Task: estimate the DFT-r2SCAN result for a Ga atom (bonded to 5 O; 3.07 Å from the defect) at an O vacancy holding one H (charge +1; as H on metal; the missing O was bonded to 2 In and 1 Zn; nearest metals In at 1.7 Å, In at 2.4 Å, Ga at 3.1 Å, Zn at 3.3 Å and In at 3.6 Å) in amorphous InGaZnO4 of low density (4.75 g/cm³) (remark: such values missed their lab check; a learned potential made the glass).
Answer: ⁷¹Ga quadrupolar coupling constant C_Q -16.5 MHz and EFG asymmetry parameter η 0.24

Q: What does LAK on r²SCAN geometries give for a Ga atom (bonded to 5 O at 1.83 to 2.28 Å) in amorphous Ga$_{2}$O$_{3}$ (pristine, quenched model 2) (remark: such values missed their lab check; a learned potential made the glass)?
A: The ⁷¹Ga quadrupolar coupling constant C_Q is -15.3 MHz.